DFT results

Task: estimate the SCAN result for rutile magnesium fluoride.
Answer: E_form -3.9 eV/atom
When it is measured, the formation enthalpy is -1124 kJ/mol, or -3.883 eV/atom (298 K, fluorine bomb calorimetry).

Q: What does r²SCAN+rVV10 give for Sc2SbTe3 [C2/m]?
A: The E_form is -1.2 eV/atom.

Task: estimate the r2SCAN meta-GGA result for YHfGe2N5 [Pmc21].
Answer: E_form -0.9 eV/atom

Task: estimate the r²SCAN+rVV10 result for orthorhombic CuFeSeS [I2_12_12_1, orthorhombic].
Answer: E_form -0.4 eV/atom

Task: estimate the r²SCAN+rVV10 result for Cu3AlAs2 [Cm] (no spin).
Answer: E_form -0.2 eV/atom

Task: estimate the r²SCANh result for Be2SiC2 [P63mc].
Answer: E_form -0.2 eV/atom

Q: What does r2SCAN meta-GGA give for orthorhombic BaZnPtTe3 [Pmc2_1, orthorhombic]?
A: The E_form is -1.0 eV/atom.

Task: estimate the r2SCAN meta-GGA result for tetragonal Li2Pd5Te [I4/mmm, tetragonal].
Answer: E_form -0.4 eV/atom

Task: estimate the r2SCAN meta-GGA result for rhombohedral Fe6Cu2Al [R-3, rhombohedral].
Answer: E_form 0.0 eV/atom

Task: estimate the r²SCAN+rVV10 result for rhombohedral Ag2Ge2RuS5 [R-3m, rhombohedral].
Answer: E_form -0.2 eV/atom

Q: What does r2SCAN meta-GGA give for orthorhombic BeMnF6 [Imm2, orthorhombic]?
A: The E_form is -2.9 eV/atom.

Q: What does r2SCAN meta-GGA give for K2Na2VMo3O12 [Cc]?
A: The E_form is -2.3 eV/atom.